Simulation summary

Compound  Space group  System  Functional  Remark  Result
gaseous Mo(CO)5(NMe3)  -  name: pentacarbonyl(trimethylamine)molybdenum  ωB97M-V//ωB97X-D3(BJ)  -  C 2p share of the extra electron's orbital in the fragmented anion 45 %; Mo 4d share of the extra electron's orbital in the fragmented anion 20 %; O 2p share of the extra electron's orbital in the fragmented anion 18 %; share of the extra electron's orbital in the fragmented anion that lies outside the free atoms' occupied shells 8 %; root-mean-square radius of the extra electron's orbital in the fragmented anion 2.3 Å
Si<sub>3</sub>N<sub>4</sub>(0001) (β phase, NH<sub>2</sub>: 6.0 nm⁻², NH: 6.0 nm⁻²)  -  N atom (in a molecule with no bond to the surface; bonded to 2 C and Si; accepting an H bond from N; one of 2 alike) of intact adsorbed SiH2(NEt2)2, coverage 0.67 per nm²  PBEsol ΔSCF on r2SCAN+rVV10 geometries  not checked against measurements  core-level N 1s binding-energy shift (relative to N bonded to 2 C and Si in gaseous SiH2(NEt2)2) -0.86 eV
short-circuited TiN(111)/Hf<sub>0.5</sub>Zr<sub>0.5</sub>O<sub>2</sub>(001)/TiN(111) capacitor with a polar Pca2_1 film and Ti-terminated electrodes  -  8 cation planes thick, ordered alloy, rock-salt TiN strained to fit the film, abrupt single-domain model, polarization counted from cubic fluorite, with W in place of the metal of the electrode's first plane at its top interface, polarized away from the top interface  PBEsol on r2SCAN+rVV10 geometries  not checked against measurements; the film became distorted at an interface; the reference film became distorted at an interface  shift of the top interface's electron barrier from the unmodified interface's 0.34 eV
elementary step CH<sub>3</sub>CH<sub>2</sub>I* → CH<sub>2</sub>CH<sub>2</sub>I* + H* on CO-covered Ir(111) with 7.8 preadsorbed CO per nm²  -  1.03 nm² cell  r2SCAN+rVV10//rev-vdW-DF2  the same calculation in rev-vdW-DF2 missed its lab check on clean surfaces' barriers; the barrier may be too high, as the path starts above the reactants' lowest state; the layer rearranges into a higher form than its reference, and a lower one may exist  energy of the transition state relative to the gas-phase reactant 0.52 eV; energy of the transition state less that on the clean surface, both relative to the gas 1.71 eV
hexagonal AlTa<sub>2</sub>C  P6<sub>3</sub>/mmc  silicon at the carbon position (Si<sub>C</sub>)  RPBE on r2SCAN geometries  not checked against measurements  solution energy (against bulk Si and diamond) 3.88 eV
zinc-blende AlP  F-43m  boron at the phosphorus position (B<sub>P</sub>), neutral, 2 unpaired electrons, 1e20 defects/cm³  r2SCAN + T-matrix and Boltzmann transport  this method missed its lab check; leaves out scattering by the defect's spin or reorientation; rough, as its electronic state depends on the k-points  reduction of the lattice thermal conductivity at 300 K 56 %; added thermal resistivity at 300 K 12 m K/kW
hexagonal TaSi<sub>2</sub>  P6<sub>2</sub>22  palladium at the tantalum position (Pd<sub>Ta</sub>), rich limits set by the pure elements or spontaneous vacancies, ignoring other compounds  RPBE on r2SCAN geometries  not checked against measurements  solution energy (Ta-rich, Pd from bulk Pd) 1.83 eV; solution energy (Si-rich, Pd from bulk Pd) 0.50 eV
4H-SiC  P6<sub>3</sub>mc  vacancy-hydrogen pair (V<sub>C</sub>–H<sub>i</sub>), on the quasi-cubic site of C, net spin 0 μB at charge +1 and 1 μB at charge 0  HISS  such values missed their lab check  emission width at 0 K (electron capture at charge +1) 0.39 eV; emission width at 0 K (hole capture at charge 0) 0.39 eV